Crystal	System	Method	Remark	Shift of the top interface's electron barrier from the unmodified interface's [eV]
shorted metal-ferroelectric-metal structure of Pca2_1 Hf0.5Zr0.5O2(001) with Mo(110) as top and bottom electrodes	8 cation planes thick, ordered alloy, bcc Mo strained to fit the film, abrupt single-domain model, polarization counted from cubic fluorite, with W in place of the metal of the electrode's first plane at its top interface, polarized toward the top interface	PBEsol on r²SCAN+rVV10 geometries	not checked against measurements	0.47
a shorted capacitor of polar (Pca21) Hf0.5Zr0.5O2 (001) between Ti-ended TiN(111) electrodes	8 cation planes thick, ordered alloy, rock-salt TiN strained to fit the film, abrupt single-domain model, polarization counted from cubic fluorite, with Al in place of the metal of the electrode's first plane at its top interface, polarized toward the top interface	TASK on r²SCAN+rVV10 geometries	not checked against measurements; electrons in the film probably pin an interface's barrier; the film became distorted at an interface; the reference film became distorted at an interface	-0.13
shorted metal-ferroelectric-metal structure of Pca2_1 Hf0.5Zr0.5O2(111) with Ru(0001) as top and bottom electrodes	6 cation planes thick, ordered alloy, hcp Ru strained to fit the film, abrupt single-domain model, polarization counted from cubic fluorite, with Nb in place of the metal of the electrode's first plane at its top interface, polarized toward the top interface	TASK on r²SCAN+rVV10 geometries	not checked against measurements; the film became distorted at an interface	-0.91